Relaxed structures from a DFT study of gaseous ScCp2(SH); name: bis(cyclopentadienyl)(sulfanyl)scandium

They can include metastable forms and fragments. An ion may have rearranged or come apart. Learned potentials proposed many of the starting structures.

The neutral form of ScCp2(SH) (10 C, 11 H, 1 S and 1 Sc atoms, singlet), relaxed in ωB97X-D3(BJ):
23
pbc="F F F"
Sc -0.381 0.08 -0.219
C -0.041 2.474 0.11
C 1.063 1.806 0.698
C 1.794 1.174 -0.342
C 1.135 1.445 -1.566
C 0.003 2.253 -1.288
H -0.808 3.043 0.638
H 1.31 1.781 1.76
H 2.698 0.578 -0.221
H 1.439 1.091 -2.553
H -0.72 2.617 -2.017
C 0.878 -1.466 1.202
C 0.67 -2.113 -0.042
C -0.724 -2.34 -0.19
C -1.374 -1.825 0.957
C -0.385 -1.276 1.814
H 1.839 -1.151 1.608
H 1.446 -2.393 -0.756
H -1.21 -2.807 -1.046
H -2.448 -1.827 1.141
H -0.565 -0.798 2.778
S -2.505 0.412 -1.352
H -3.113 -0.759 -1.115

The cation of ScCp2(SH) (10 C, 11 H, 1 S and 1 Sc atoms, charge +1, doublet), relaxed in ωB97X-D3(BJ):
23
pbc="F F F"
Sc -0.37 0.167 -0.049
C 0.087 2.523 0.029
C 1.229 1.861 0.544
C 1.803 1.094 -0.507
C 1.009 1.278 -1.669
C -0.05 2.165 -1.341
H -0.57 3.198 0.581
H 1.614 1.941 1.562
H 2.708 0.491 -0.438
H 1.196 0.835 -2.649
H -0.821 2.529 -2.022
C 0.739 -1.432 1.406
C 0.784 -1.97 0.076
C -0.532 -2.255 -0.325
C -1.411 -1.905 0.75
C -0.604 -1.387 1.815
H 1.603 -1.128 1.999
H 1.687 -2.15 -0.509
H -0.834 -2.702 -1.275
H -2.47 -2.158 0.821
H -0.973 -1.046 2.784
S -2.872 0.336 -0.195
H -2.952 -0.286 -1.388

The anion of ScCp2(SH) (10 C, 11 H, 1 S and 1 Sc atoms, charge -1, doublet), relaxed in ωB97X-D3(BJ):
23
pbc="F F F"
Sc -0.347 0.105 -0.318
C -1.943 -0.796 1.426
C -1.773 0.576 1.722
C -0.417 0.79 2.082
C 0.246 -0.466 2.015
C -0.695 -1.449 1.601
H -2.86 -1.261 1.063
H -2.537 1.348 1.627
H 0.03 1.742 2.371
H 1.301 -0.644 2.231
H -0.499 -2.513 1.461
C 1.466 1.346 -1.483
C 0.885 0.453 -2.425
C 1.187 -0.877 -2.023
C 1.957 -0.802 -0.835
C 2.13 0.564 -0.505
H 1.414 2.436 -1.512
H 0.279 0.737 -3.286
H 0.875 -1.789 -2.533
H 2.315 -1.652 -0.251
H 2.648 0.947 0.377
S -2.328 0.642 -1.844
H -3.336 0.564 -0.962

The neutral form of ScCp(SH) (5 C, 6 H, 1 S and 1 Sc atoms, doublet), relaxed in ωB97X-D3(BJ):
13
pbc="F F F"
Sc 0.735 -0.818 0.578
C 0.536 1.043 -0.948
C 0.156 1.478 0.356
C -1.044 0.788 0.705
C -1.396 -0.061 -0.38
C -0.423 0.098 -1.396
H 1.401 1.394 -1.515
H 0.654 2.246 0.95
H -1.613 0.916 1.628
H -2.267 -0.717 -0.426
H -0.413 -0.42 -2.357
S 2.158 -2.476 1.725
H 1.519 -3.471 1.08

The cation of ScCp(SH) (5 C, 6 H, 1 S and 1 Sc atoms, charge +1, singlet), relaxed in ωB97X-D3(BJ):
13
pbc="F F F"
Sc 1.206 0.169 0.556
C -0.645 -0.99 -0.331
C -0.42 0.148 -1.15
C -0.654 1.309 -0.362
C -1.033 0.888 0.941
C -1.018 -0.533 0.963
H -0.542 -2.031 -0.641
H -0.115 0.132 -2.198
H -0.576 2.343 -0.707
H -1.299 1.541 1.776
H -1.266 -1.166 1.818
S 2.665 -1.09 -0.727
H 3.7 -0.717 0.062

The anion of ScCp(SH) (5 C, 6 H, 1 S and 1 Sc atoms, charge -1, singlet), relaxed in ωB97X-D3(BJ):
13
pbc="F F F"
Sc 0.73 -0.982 0.625
C 0.532 0.993 -0.957
C 0.134 1.461 0.322
C -1.08 0.813 0.665
C -1.43 -0.053 -0.4
C -0.435 0.058 -1.402
H 1.429 1.296 -1.5
H 0.67 2.186 0.936
H -1.638 0.948 1.593
H -2.302 -0.707 -0.433
H -0.412 -0.491 -2.344
S 2.131 -2.381 1.976
H 1.67 -3.14 0.92
